Within r²SCAN, an O atom (bonded to 2 In and 2 Ga; to 2 In and 1 Ga without the defect; 3.69 Å from the defect) at interstitial H (charge -1; as a hydroxyl; nearest metals Ga at 2.4 Å, Ga at 2.5 Å, In at 2.6 Å, Ga at 2.8 Å and In at 3.2 Å) in amorphous In-Ga-Zn oxide (In:Ga:Zn = 2:3:1) (remark: such values missed their lab check; a learned potential made the glass; the structure isn't a minimum in HSE06; metals trap two of the electrons, and in HSE06 such forms are almost never as stable as charge +1; the sign means little, as η is near 1) is found to have a ¹⁷O C_Q of 3.00 MHz and an EFG asymmetry parameter η of 0.97.

Within HSE06 on r2SCAN geometries, an O atom (neighbours Ga at 1.81 Å (which has 4 O), Ga at 1.83 Å (4 O), Zn at 2.08 Å (5 O); 2.68 Å from the defect) at an O vacancy (charge 0; the missing O was bonded to 3 Ga; nearest metals Ga at 1.6 Å, Ga at 1.7 Å, Ga at 2.3 Å, Ga at 3.2 Å and Ga at 3.3 Å) in amorphous GaZnO_x (Ga/Zn = 5/1) (remark: such values missed their lab check; a learned potential made the glass; includes a lasting rearrangement of the glass; the sign means little, as η is near 1) is found to have a ¹⁷O C_Q of 4.59 MHz and an EFG asymmetry parameter η of 0.93.

An O atom (bonded to 2 In and 1 Ga; 2.52 Å from the defect) at an O vacancy holding one H (charge -1; as H on metal; the missing O was bonded to 3 In and 1 Ga; nearest metals Ga at 1.9 Å, In at 2.4 Å, In at 2.6 Å, In at 2.7 Å and In at 3.1 Å) in amorphous InGaO_x (In/Ga = 1/1) was studied in HSE06 on r2SCAN geometries (remark: such values missed their lab check; a learned potential made the glass; it may ionize in a larger cell; metals trap two of the electrons, and in HSE06 such forms are almost never as stable as charge +1; includes a lasting rearrangement of the glass), where its ¹⁷O C_Q equals 4.47 MHz.

An O atom (bonded to 2 Ga and 1 Zn; 3.51 Å from the defect) at interstitial H (charge -1; as H on metal; nearest metals Ga at 1.6 Å, Ga at 3.3 Å, Ga at 3.4 Å, Ga at 3.5 Å and Ga at 3.5 Å) in amorphous GaZnO_x (Ga/Zn = 2/1) was studied in LAK on r2SCAN geometries (remark: such values missed their lab check; a learned potential made the glass; usually not the lowest form at this charge), where its ¹⁷O C_Q equals 4.88 MHz.

An O atom (bonded to 2 In and 2 Zn at 2.00 to 2.16 Å) in amorphous InZnO_x (In/Zn = 2/1) (quenched, defect-free, sample ID 8) was studied in r2SCAN with semicore states (remark: such values missed their lab check; a learned potential made the glass), where its ¹⁷O C_Q equals -3.47 MHz.

An O atom (bonded to 3 In and 1 Ga; 3.36 Å from the defect) at an O vacancy (charge 0; the missing O was bonded to 1 In and 2 Ga; nearest metals In at 1.8 Å, Ga at 1.8 Å, Ga at 3.0 Å, Ga at 3.1 Å and Ga at 3.5 Å) in amorphous InGaO_x (In/Ga = 1/5) was studied in r²SCAN (remark: such values missed their lab check; a learned potential made the glass; the sign means little, as η is near 1), where its ¹⁷O C_Q equals -2.24 MHz and its EFG asymmetry parameter η equals 0.97.

Within r²SCAN, an O atom (bonded to 1 In and 2 Ga; 2.82 Å from the defect) at interstitial H (charge +1; as a hydroxyl; nearest metals Ga at 2.4 Å, In at 2.8 Å, Ga at 2.8 Å, In at 3.0 Å and Ga at 3.1 Å) in amorphous InGaO_x (In/Ga = 1/2) (remark: such values missed their lab check; a learned potential made the glass) is found to have a ¹⁷O C_Q of 5.43 MHz and an EFG asymmetry parameter η of 0.30.

An O atom (bonded to 3 In and 1 Ga; 3.05 Å from the defect) at an O vacancy (charge 0; the missing O was bonded to 3 In and 1 Zn; nearest metals In at 1.9 Å, Zn at 1.9 Å, In at 2.1 Å, In at 3.2 Å and Zn at 3.5 Å) in a-In–Ga–Zn–O with cation ratio In:Ga:Zn = 3:2:1 was studied in LAK on r2SCAN geometries (remark: such values missed their lab check; a learned potential made the glass; it may ionize in a larger cell), where its ¹⁷O C_Q equals -1.77 MHz.

Within r2SCAN with semicore states, an O atom (bonded to 4 In at 2.10 to 2.49 Å) (the higher in coupling of 2 such) in amorphous In2O3 (defect-free, quenched sample 6) (remark: such values missed their lab check; a learned potential made the glass) is found to have a ¹⁷O C_Q of 3.39 MHz.

An O atom (bonded to 2 Ga and 1 Zn at 1.84 to 2.00 Å) in a-In–Ga–Zn–O with cation ratio In:Ga:Zn = 2:1:3 (quenched, defect-free, sample ID 6) was studied in LAK on r2SCAN geometries (remark: such values missed their lab check; a learned potential made the glass), where its ¹⁷O C_Q equals 3.80 MHz.

An O atom (bonded to 4 Zn; 3.44 Å from the defect) at an O vacancy (charge +2; the missing O was bonded to 1 In and 3 Zn; nearest metals Zn at 2.1 Å, Zn at 2.3 Å, In at 2.6 Å, Zn at 2.9 Å and Zn at 2.9 Å) in amorphous In-Zn oxide (In:Zn = 1:2) was studied in r²SCAN (remark: such values missed their lab check; a learned potential made the glass), where its ¹⁷O C_Q equals -1.89 MHz and its EFG asymmetry parameter η equals 0.60.

An O atom (bonded to 2 In and 1 Ga at 1.80 to 2.11 Å) in amorphous InGaO_x (In/Ga = 2/1) (quenched, defect-free, sample ID 6) was studied in r2SCAN with semicore states (remark: such values missed their lab check; a learned potential made the glass), where its ¹⁷O C_Q equals 5.67 MHz.

Within r²SCAN, an O atom (bonded to 3 Ga; 3.91 Å from the defect) at interstitial H (charge +1; as a hydroxyl; nearest metals Ga at 2.4 Å, Ga at 2.4 Å, Zn at 2.4 Å, Ga at 2.8 Å and Zn at 3.1 Å) in a-In–Ga–Zn–O with cation ratio In:Ga:Zn = 1:4:1 (remark: such values missed their lab check; a learned potential made the glass) is found to have a ¹⁷O C_Q of 4.43 MHz and an EFG asymmetry parameter η of 0.63.

An O atom (bonded to 1 In, 1 Ga and 2 Zn; 2.92 Å from the defect) at an O vacancy with one H 4.2 Å away (charge -1; as H on metal; the missing O was bonded to 2 In, 1 Ga and 1 Zn; the metals nearest to the vacant site are In at 1.6 Å, In at 2.0 Å, Zn at 2.2 Å, Ga at 3.3 Å and Ga at 3.4 Å) in amorphous InGaZnO4 was studied in r²SCAN (remark: such values missed their lab check; a learned potential made the glass; metals trap two of the electrons, and in HSE06 such forms are almost never as stable as charge +1), where its ¹⁷O C_Q equals 2.07 MHz and its EFG asymmetry parameter η equals 0.53.

An O atom (bonded to 1 In and 2 Zn; to 1 In and 3 Zn without the defect; 3.13 Å from the defect) at an O vacancy (charge 0; the missing O was bonded to 1 Ga and 3 Zn; nearest metals Zn at 1.2 Å, Ga at 1.9 Å, Zn at 2.3 Å, Zn at 2.6 Å and Zn at 3.6 Å) in a-In–Ga–Zn–O with cation ratio In:Ga:Zn = 2:1:2 was studied in LAK on r2SCAN geometries (remark: such values missed their lab check; a learned potential made the glass), where its ¹⁷O C_Q equals 3.89 MHz.

Within HSE06 on r2SCAN geometries, an O atom (bonded to 3 In and 1 Zn; 2.58 Å from the defect) at interstitial H (charge +1; as a hydroxyl; nearest metals In at 2.4 Å, In at 2.6 Å, Zn at 2.8 Å, In at 2.8 Å and In at 2.8 Å) in amorphous InZnO_x (In/Zn = 5/1) (remark: such values missed their lab check; a learned potential made the glass) is found to have a ¹⁷O C_Q of 3.16 MHz.